Computed values

LAK on r²SCAN geometries gives an O atom (bonded to 1 In and 2 Ga; 3.71 Å from the defect) at an O vacancy (charge +2; the missing O was bonded to 1 In and 3 Ga; nearest metals In at 2.0 Å, Ga at 2.2 Å, Ga at 2.4 Å, Ga at 2.8 Å and Ga at 3.3 Å) in amorphous InGaO_x (In/Ga = 1/5) (remark: such values missed their lab check; a learned potential made the glass; includes a lasting rearrangement of the glass) a ¹⁷O C_Q of 4.84 MHz.
r²SCAN+rVV10 gives the band of the Hf-O stretch of OH bonded to two Hf (mixed with the skeletal bend at Hf bonded to three Cl and three O; one mode per cell) at the reacting site before the step O-HfCl3* + H2O → O-HfCl2(OH)* + HCl (earlier: HfCl4 binds at O-H and loses Cl as HCl) on HfO2(-111) (monoclinic, hydroxylated, terminal OH 2.3/nm², bridging OH 2.3/nm²) (1.3 nm² per periodic cell) (remark: less sure, as it couples to atoms that were held) a relative weight of the specified vibration in the band of 44 %.
PBEsol gives wurtzite-type Al0.75Sc0.25N containing Si at 18.8% of cation sites and charge-balancing cation vacancies at 6.25% of cation sites (zero stress, one Al24Sc12Si9N48 special quasirandom structure (SQS)) a longitudinal wave velocity along the c axis at constant electric displacement of 8.49 km s⁻¹.
rev-vdW-DF2 predicts that *SiBr2Cl2 → *SiBr2Cl + *Cl on NbSi2(10-12) (Si-terminated) (remark: this method missed its lab check; a lower path, on which other bonds change too, may exist) has a forward barrier Ea,fwd, referenced to the adsorbed reactant of 0.37 eV and an ETS − E(gas-phase reactant) of -0.10 eV.
harmonic transition-state theory on optB88-vdW//rev-vdW-DF2 predicts that cyclo[C(CH3)CH2CH2CH2CH]* → cyclo[C(CH3)CH2CH2CHCH]* + H* on Ir(211) (remark: the same calculation in rev-vdW-DF2 missed its lab check on barriers) has a log10 of the forward rate constant in s⁻¹ at 200 °C of 10.5, a log10 of the forward rate constant in s⁻¹ at 300 °C of 11.0, a log10 of the forward rate constant in s⁻¹ at 400 °C of 11.3, a log₁₀(k_−1/s⁻¹), reverse step, per site with θ = 1 for each reacting adsorbate, T = 300 °C of 4.6 and a log10 of the fraction of gas-phase collisions with the surface that lead to reaction at 300 °C of 0.0.
HSE06 predicts that V_O–2H complex near the interface of a-Al2O3 on a-InGaZn4O7 (distance from interface 1 into the amorphous Al2O3: 0.2 Å) (remark: one site in one model; a nearby site is lower; a lower state of another sort isn't counted; not checked against measurements) has an energy required to remove 2 H as free atoms, with the charge staying at +1 of 3.13 eV.
r2SCAN gives hydrogen interstitial (H_i) in a-In-Ga-Zn-O with In:Ga:Zn = 1:4:1 (simulation cell of 174 atoms, sample ID 1) (remark: a learned potential made the glass; not checked against measurements) an average site energy over all O sites, referenced to the lowest-energy configuration found, q = +1 of 0.77 eV and a standard deviation of the energy over all O sites, charge +1 of 0.36 eV.
PBEsol gives interstitial C at the asymmetric 70° grain boundary (10 -6 -4 1)/(8 -6 -2 -9) in hcp Ru (site ranked 79 of 94 from the most stable by a learned potential, 0.99 solute atoms per nm²) (remark: not checked against measurements) an E_seg relative to the most stable site in bulk Ru (negative if bound) of 0.12 eV.
optB86b-vdW on r²SCAN geometries predicts that vacancy-mediated cobalt diffusion in tungsten disilicide (#139) (substitutional on the W site, paired with V_W) (remark: not checked against measurements; an upper bound; activation energies built on it missed their lab check) has an in-plane migration barrier, (001) plane of 6.17 eV, an upper bound on the 3D migration barrier of 6.64 eV and a highest transition-state energy among the impurity hops, referenced to the ground-state impurity–vacancy complex of 3.28 eV.
optB86b-vdW on r²SCAN geometries gives a substitutional copper impurity at the carbon site in zirconium monocarbide (#225) (remark: not checked against measurements) a heat of solution of copper (references: bulk Cu, diamond-phase carbon) of 2.89 eV.
transition-state theory on rev-vdW-DF2//r²SCAN+rVV10 predicts that the reaction N-H* + Ru(EtCp)(dmpd) → N-Ru(EtCp)* + Hdmpd (Ru(EtCp)(dmpd) = (2,4-dimethylpentadienyl)(ethylcyclopentadienyl)ruthenium) at a full inhibitor layer of butanal (bound by butanal → C4H8O*; 0.9 per nm²) on amorphous Si3N4 with surface densities of 4.3 NH2 and 4.3 NH per nm² (1.16 nm² surface unit cell, gas-phase pressure of 10 Pa) (remark: not checked against measurements; its edge-sharing tetrahedra may be unusually reactive; one patch of a glass that a learned potential made; the slab has a lower form; with estimated vibrations) has an Arrhenius activation energy for desorption of the gaseous product at 250 °C of 0.74 eV and a base-10 logarithm of the product desorption rate constant in s⁻¹ at 250 °C of 12.9.
PBE0-D3(BJ) predicts that the gas-phase reaction BH2(NiPr2) → BH2 + NiPr2 has a R(B-N_LG) in the reactant, LG = leaving group of 1.384 Å, a total Wiberg-Mayer bond order to the leaving ligand of 1.48, a relaxed force constant of the cleaved bond, before cleavage of 685 N/m, a Σq_Bader over the atoms of the leaving ligand, reactant state of -0.69 e and a De (frozen fragment geometries) of 576 kJ/mol.
harmonic transition-state theory on r²SCAN+rVV10//rev-vdW-DF2 predicts that CH3CH(CH3)NCHCHNC(CH)CH3* dissociation to CH3C(CH)NCHCHNC(CH3)CH3* + H* on the NiAl(110) surface exposing both Al and Ni (remark: the same calculation in rev-vdW-DF2 missed its lab check on barriers) has a log10 of the forward rate constant in s⁻¹ at 200 °C of 3.8, a log10 of the forward rate constant in s⁻¹ at 300 °C of 5.4, a log10 of the forward rate constant in s⁻¹ at 400 °C of 6.6 and a log₁₀(k_−1/s⁻¹), reverse step, per site with θ = 1 for each reacting adsorbate, T = 300 °C of 6.4.
HSE06 (partly with r²SCAN force constants) + T-matrix and Boltzmann transport gives a substitutional zirconium impurity at the germanium site in zinc-blende Ge0.5Si0.5 (ordered host, charge-neutral defect with zirconium relaxed off-center, defect density 1E20/cm³) (remark: the same calculation in r2SCAN missed its lab check; from a small supercell, whose images affect the defect strongly; the real, disordered material conducts heat much less well) a phonon thermal conductivity at 200 K of 59.6 W/m·K, a phonon thermal conductivity at 400 K of 35.6 W/m·K and a phonon thermal conductivity at 600 K of 27.3 W/m·K.
r²SCAN+rVV10 gives tetrakis(dimethylamido)hafnium adsorbed on OH-terminated wurtzite ZnO(0001) with a bridging hydroxyl density of 5.6 nm⁻² (in-plane cell area 1.08 nm²) (remark: includes a rearrangement of the surface; the polar slab has an unscreened field) a shortest Hf–O distance between the molecule and the surface (Hf in the molecule, O in the surface) of 2.11 Å, a shortest N–Zn distance between the molecule and the surface (N in the molecule, Zn in the surface) of 2.06 Å, a maximum Hf-N bond elongation upon adsorption of 16 % and an adsorbate net charge from Bader analysis of 0.08 e.
scalar-relativistic CCSD(T) gives a free pair of neutral chromium and zinc atoms (lowest state found, E(AB) − E(A) − E(B)) (remark: not checked against measurements) a two-body interaction energy at 2.2 Å separation of 0.345 eV and a two-body interaction energy at 2.4 Å separation of -0.061 eV.